DFT results

alpha-Al2O3, N–Cu complex (N_O–Cu_i), charge +1, spin 1/2, about C1 symmetry, nucleus: Al with 5 O at 1.87 to 1.98 Å and 1 N at 1.99 Å, 3.6 Å from the atom with the most spin by PBEsol on HSE06 geometries → quadrupole coupling eQVzz/h of ²⁷Al -4.27 MHz, net spin on the atom (in its Voronoi cell) 0.011 electrons
Al1 N1, Ca–vacancy complex (Ca_Al–Vac_N), charge -1, spin 1/2, about C1 symmetry, nucleus: Al with 4 N at 1.89 to 1.91 Å, 3.02 Å from the atom with the most spin by r2SCAN on HSE06 geometries → quadrupole coupling eQVzz/h of ²⁷Al 1.71 MHz, net spin on the atom (in its Voronoi cell) 0.008 electrons